DFT results

[r²SCAN] BaHf2N3 (Immm): elastic shear modulus = 85.3 GPa, Young's modulus (Y) = 218 GPa, Poisson ratio (ν) = 0.28, density = 9.65 g/cc, bulk modulus = 161 GPa, A_U = 0.67